DFT results

DFT (PBEsol) predicts that VAg in P4/nmm, no. 129 (using the TiAg cell parameters) (remark: doubtful) has a mean carrier speed at the Fermi energy of 2.724 10⁵ m/s.